Computed values

At the DFT (r2SCAN) level, the (11-20) face of Co1 Ni3 Pd1 in R3m (thickness t = 5.1 Å) shows a magnetic moment of 0.93 μ_B/atom.

At the DFT (r2SCAN) level, ordered Si0.25Ge0.75C in Amm2 shows a density ρ of 5.059 g/cm³, an avg. NN distance rNN of 1.922 Å, a cell parameter a of 3.186 Å, a length of lattice vector b of 7.853 Å, a cell parameter along the c axis of 7.714 Å and an average bond length from Si to its 4 closest atoms of 1.904 Å.